Computed values

Calculations on the reaction RuCl2(CO)3* + BH2* → RuCl(CO)3* + BH2Cl* on Ru(0001) with r2SCAN+rVV10//rev-vdW-DF2 (remark: the same calculation in rev-vdW-DF2 missed its lab check; only an estimate, as no saddle converged) yield an activation barrier with respect to the separately adsorbed reactants of 0.47 eV. With optB88-vdW//rev-vdW-DF2, we obtain for the reaction Mo(N(CH3)2)4* + H* → Mo(N(CH3)2)3* + HN(CH3)2* on Mo(110) precovered with 4.6 H per nm² (1.75 nm² surface supercell) (remark: the same calculation in rev-vdW-DF2 missed its lab check on clean surfaces' barriers) an activation barrier with respect to the separately adsorbed reactants of 1.29 eV.